First-principles data

trigonal KNaZnCdBiSb (space group P3m1)
functional: hybrid DFT (HSE06)
remark: doubtful: it includes the strain energy of another functional's geometry
formation energy: -0.3 eV/atom

monoclinic lanthanum iron aluminum oxide La2FeAlO6 (space group C2/m), biaxial ε_∥ = +3%, (001) plane
functional: mBJ
largest spin moment on one atom: 4.123 μB